Calculated properties

the tetragonal Hf<sub>5</sub>MoFe<sub>4</sub> (110) surface [P4/mmm] (6.6 Å thick) was studied in HSE06, where its net spin moment equals 0.7 μ_B/atom.
Within r2SCAN, the (001) surface of Fe4PdNi7 [P-1] (6.1 Å film) is found to have a net spin moment of 1.5 μ_B/atom.
Within LAK, Sr3Fe2PbO9 [P-3m1] is found to have a net spin moment of 0.5 μ_B/atom.
trigonal Rb<sub>2</sub>RhF<sub>6</sub> [P-3m1] was studied in WC, where its net spin moment equals 0.1 μ_B/atom.
the L21 NbCo<sub>2</sub>Al (110) surface (8.3 Å thick) was studied in LDA, where its net spin moment equals 0.0 μ_B/atom.
the monoclinic Ru<sub>3</sub>Co<sub>3</sub>Ni<sub>2</sub>Al<sub>4</sub> (100) surface [P2/m] (6.1 Å thick) was studied in HSE06, where its net spin moment equals 0.5 μ_B/atom.
Within r2SCAN, the tetragonal MnFe<sub>4</sub>Ni<sub>5</sub> (110) surface [P4/m] (15.6 Å thick) is found to have a net spin moment of 1.9 μ_B/atom.
the monoclinic Fe<sub>5</sub>Rh (100) surface [C2/m] (8.6 Å thick) was studied in r2SCAN, where its net spin moment equals 2.6 μ_B/atom.
MoO2 [Fm-3m] was studied in HISS, where its net spin moment equals 0.7 μ_B/atom.
the hexagonal Co<sub>3</sub>Ni<sub>2</sub>Ag (11-20) surface [P-6m2] (5.1 Å thick) was studied in r2SCAN, where its net spin moment equals 1.2 μ_B/atom.
The (100) surface of TaCo4Ga3 [I4/mmm] (6.1 Å film) was studied in HISS, where its net spin moment equals 0.7 μ_B/atom.
The (001) surface of NpS [Fm-3m] (13.5 Å film) was studied in PBEsol+D4, where its net spin moment equals 1.9 μ_B/atom.
Within TASK, the tetragonal Cr<sub>2</sub>As (001) surface [P4/nmm] (18.7 Å thick) (remark: doubtful) is found to have a net spin moment of 1.1 μ_B/atom.
rhombohedral Co<sub>3</sub>Cu<sub>2</sub> [R-3m] was studied in r²SCAN+rVV10, where its net spin moment equals 1.1 μ_B/atom.
rhombohedral NpRh<sub>3</sub> [R-3m] was studied in PBEsol+SOC, where its net spin moment equals 0.3 μ_B/atom.
Within HSE06, the (11-20) surface of Fe2PtNi [R-3m] (5.2 Å film) is found to have a net spin moment of 1.9 μ_B/atom.